First-principles data

Within GGA-PBEsol, orthorhombic Ba3In2O3Se3 (Imm2) is found to have an electron effective mass of 0.33 m0.